Calculated properties

Task: estimate the r²SCAN+rVV10 result for Te-Ge-As glass (29 at.% Ge and 12 at.% As, balance Te) (remark: a learned potential made the glass; its conductivities tend to be high).
Answer: Cahill-Pohl minimum thermal conductivity at room temperature 0.26 W m-1 K-1, high-temperature amorphous limit of thermal conductivity (Cahill–Pohl) 0.27 W m-1 K-1, longitudinal sound speed cL 2.34 km s⁻¹ and S-wave velocity 1.28 km s⁻¹